Calculated properties

r2SCAN+rVV10 gives an F atom (bonded to S, and to Hf of the surface) of intact adsorbed SF6 on clean (001)-oriented monoclinic HfO2 surface (adsorbed at a surface density of 0.95 × 10¹⁴ per cm²) (remark: the surface is metastable, as it has a lower form) a bond length F-S of 1.64 Å, a bond length F-Hf (to the surface) of 2.47 Å and a height above the adsorbate-free surface's top heavy atom of 1.0 Å.